Y-Zn-Al compound Y2ZnAl in No. 225, (110) facet, 7.5-Å-thick slab by DFT (PBEsol) (remark: doubtful) => DOS within ~0.2 eV of EF 0.765 states/eV per atom
Ni5Cu7 in P3m1 by BLYP => DOS within ~0.4 eV of EF 0.887 states/eV per atom, degree of spin polarisation around EF -37.61 %, maximum atom-resolved spin moment 0.482 μB
Zr2Si (zirconium silicide) in No. 140, copper at the silicon position, 1/8 substitution by DFT (PBEsol) => DOS within ~0.4 eV of EF 0.745 states/eV per atom
ZnB2C8N8 in P-3m1, sheet, 1 layer by HSE06+D3 => cleaving energy 0.3 J m-2
BaFeRhAs2 in I-4m2 by SevenNet-0 (machine-learned potential) => lowest Γ-point phonon frequency excluding acoustic modes (imaginary reported as negative) 62.55 cm^-1
Y-Au-In compound Y4Au5In in No. 123, (110) facet, 10.0-Å-thick slab by HSE06 hybrid DFT => work function Φ 3.4 eV
HfZrTaSe6 (hafnium zirconium tantalum selenide), neutral tantalum on the hafnium site in a sheet, 36-atom simulation cell by BLYP => work function Φ 4.8 eV
KZrF5 (potassium zirconium fluoride) in No. 71, (001) facet, 9.1-Å-thick slab by DFT-LDA => ionization energy 9.7 eV
CaRhAsF in No. 129 by HSE12 => DOS within ~0.4 eV of EF 0.344 states/eV per atom
CaLa2Se4 (calcium lanthanum selenide) in No. 10, neutral vacancy on the calcium sublattice, 28-atom supercell, elemental reference states by r²SCAN+D3(BJ)-ATM (remark: doubtful: it includes the strain energy of another functional's geometry) => formation energy 6.8 eV
Mo-Ru-Ni compound Mo2Ru3Ni in No. 187, (11-20) facet, 6.8-Å-thick slab by DFT-LDA (remark: doubtful: the run may have ended in a false, metastable or unconverged electronic or spin state) => degree of spin polarisation around EF -2.35 %, maximum atom-resolved spin moment 0.123 μB
Sn3Ge3Si2C4 in No. 1 by HSE06 hybrid DFT (remark: doubtful: it includes the strain energy of another functional's geometry) => mixing energy relative to Ge3SiC2 and Sn3SiC2 in the Cm structure 23.11 meV/atom
Zr3Nb3C2N4 in No. 99, lead at the niobium position (site 1 of 3), 1/12 substitution by r²SCAN+rVV10 (remark: doubtful: it includes the strain energy of another functional's geometry) => energy of substitution 5.6 eV
Mg-Fe-Rh compound Mg4FeRh5 in No. 123, (101) facet, 12.0-Å-thick slab by DFT (PBEsol) => work function Φ 3.8 eV
Fe-Pt-Cu compound FePtCu in No. 44, (010) facet, 9.1-Å-thick slab by HSE06 hybrid DFT => calculated band gap 0.0 eV
Ti6CN2O3 in No. 12 by r²SCAN+D3(BJ)-ATM => DOS within ~0.4 eV of EF 0.399 states/eV per atom
D03 Fe3Ga, silicon at the iron position (next to 8 Fe), 8.33% Si doping by AM05 => DOS within ~0.4 eV of EF 1.073 states/eV per atom, degree of spin polarisation around EF -20.34 %, total magnetic moment per cell 18.49 μB, maximum atom-resolved spin moment 2.485 μB
WGaSe4 in C2/m by DFT (PBEsol) => E_f -0.3 eV atom⁻¹
La-Ga compound La9Ga4 in No. 87, (101) facet, 4.7-Å-thick slab by DFT (PBEsol) => surface energy γ 1.0 J m-2
NiAu2Zn in P4/mmm, neutral Au vacancy, 32-atom cell, from the pure elements by HSE06 hybrid DFT (remark: doubtful: it includes the strain energy of another functional's geometry) => formation energy 1.2 eV
Ir-Al compound Ir7Al in No. 225, mercury at the aluminum position, 1/4 substitution by r2SCAN meta-GGA => lattice parameter a 7.701 angstrom, average distance from the dopant site to its 12 nearest neighbors 2.791 angstrom, ΔV_atom/V_atom 1.231 %
Ta-Nb-W-Mo compound TaNbWMo in No. 216 by r2SCAN meta-GGA => DOS within ~0.2 eV of EF 0.644 states/eV per atom, average electron speed at the Fermi level 7.339 10⁵ m/s
Rh-Pt-Cu compound RhPt2Cu8 in No. 12 by DFT (PBEsol) => volume per atom 12 Å³ per atom
BaCu2HfSe4 (barium copper hafnium selenide) in No. 23 by HSE06 hybrid DFT => E_f -1.2 eV atom⁻¹